First-principles data

Formula & Space group & Case & Theory & Remark & Static dielectric constant ε0 \\
\hline
ordered LiSrP0.5As0.5 & P-6m2 & - & DFT-PBEsol & - & 24.4 \\
Ba2AgP & R-3m & - & DFT-PBEsol & doubtful & 18.3 \\
AgInGeTe4 & I-4 & - & DFT (r2SCAN) & doubtful & 11.8 \\
CsRb3Ca4As2Sb2 & I4mm & - & DFT (r2SCAN) & - & 11.2 \\
ScCu2GaO4 & P-3m1 & - & DFT-PBEsol & - & 12.0 \\
LaYO4 & P1 & +4.5% biaxial strain in the (010) plane & DFT (r2SCAN) & - & 17.8 \\
ZnAlPO & Pca2_1 & - & DFT-PBEsol & - & 12.8 \\
ordered Rb2Se0.5Te0.5 & R-3m & (11-20) plane strained biaxially by -2.4% & DFT (r2SCAN) & - & 5.6 \\
GaAlS2Se & Cm & +1% biaxial strain in the (100) plane, other dimensions held & DFT (r2SCAN) & - & 8.3 \\
ordered Zn0.5Hg0.5TiO3 & R3 & ε_[0001] = -1.2%, uniaxial & DFT-PBEsol & - & 29.7 \\
MgBi2O4 & C2/m & - & DFT (r2SCAN) & - & 27.6 \\
ScBi2SbS6 & P1 & ε_[001] = -2.4%, uniaxial & DFT (r2SCAN) & - & 31.1 \\
AlGaO2 & Cc & - & r2SCAN+D3(BJ)-ATM & - & 6.9 \\
CsPb2F5 & I4/mmm & under uniaxial strain of +1.6% in the [100] direction, other dimensions fixed & DFT-PBEsol & - & 22.9 \\
AgAlS2 & P63/mmc & - & DFT (r2SCAN) & - & 9.4 \\
BeZn3Se4 & Pm & (010) plane strained biaxially by +1.6% & DFT (r2SCAN) & - & 9.2 \\